Simulation summary

ordered AlAs0.5P0.5 (space group P-4m2) by GGA-PBEsol => highest Γ-point phonon frequency of the simulation cell 412.8 cm-1, mixing energy relative to AlAs and AlP in the F-43m structure 6.867 meV atom⁻¹
cubic MoO3 by RPBE => highest Γ-point phonon frequency of the simulation cell 933.9 cm-1
MgCdGe2P4 (space group I-4) by GGA-PBEsol => highest Γ-point phonon frequency of the simulation cell 379.9 cm-1, mixing energy relative to CdGeP2 and MgGeP2 in the I-42d structure -1.776 meV atom⁻¹, hole conductivity effective mass (directional harmonic mean) 0.249 mₑ
Sr-Ca-Hg-Sn compound SrCaHgSn (space group I-4m2) by r²SCAN+D3(BJ)-ATM+SOC => highest Γ-point phonon frequency of the simulation cell 169.6 cm-1, mixing energy relative to Sr2HgSn and Ca2HgSn in the Fm-3m structure 10.95 meV atom⁻¹
Hf2S2TeSe, atomically thin sheet by PET-MAD-S 1.6 (machine-learned potential) => highest Γ-point phonon frequency of the simulation cell 296.0 cm-1
LiGaTe2 (lithium gallium telluride) (space group P-4m2) by PET-OMat-S (machine-learned potential) => highest Γ-point phonon frequency of the simulation cell 332.5 cm-1
HgSb2O6 (space group P-31m) by GGA-PBE => highest Γ-point phonon frequency of the simulation cell 624.0 cm-1
NaLiBi2O6 (sodium lithium bismuth oxide) (space group R32) by SevenNet-l3i5+D3(BJ) (machine-learned potential) => highest Γ-point phonon frequency of the simulation cell 656.3 cm-1
InAlSe3 (indium aluminum selenide) (space group R32) by GGA-PBE => highest Γ-point phonon frequency of the simulation cell 276.0 cm-1
BP, atomically thin sheet by PBE+D4 => highest Γ-point phonon frequency of the simulation cell 973.5 cm-1
ordered CuI0.25Br0.75 (space group P-43m) by GGA-PBEsol => highest Γ-point phonon frequency of the simulation cell 168.4 cm-1, mixing energy relative to CuI and CuBr in the F-43m structure 4.955 meV atom⁻¹
CaMg3F8 (calcium magnesium fluoride) (space group Pm-3m) by GGA-PBEsol => highest Γ-point phonon frequency of the simulation cell 475.2 cm-1